First-principles data

4H-SiC, Mg$_{\mathrm{Si}}$–S$_{\mathrm{C}}$, 4H polytype, charge +1, spin 1/2, on the quasi-cubic site of C and the quasi-cubic site of Si, about C1 symmetry, nucleus: C with 4 Si at 1.88 to 1.90 Å, 2.84 Å from the atom with the most spin / r2SCAN on HSE06 geometries (remark: in a test radical the isotropic part was over 25% off the all-electron value) / isotropic ¹³C hyperfine coupling a 17.5 MHz / axial ¹³C hyperfine coupling b (A∥ = a + 2b) 10.4 MHz
C (Fd-3m, No. 227), Ga$_{\mathrm{C}}$, charge +1, spin 1, about C3v symmetry, nucleus: C with 4 C at 1.51 to 1.56 Å, 1.51 Å from the atom with the most spin, mean of 6 alike / r2SCAN on HSE06 geometries (remark: probably depends on the cell's size; in a test radical the isotropic part was over 25% off the all-electron value) / isotropic ¹³C hyperfine coupling a -2.10 MHz / axial ¹³C hyperfine coupling b (A∥ = a + 2b) 1.60 MHz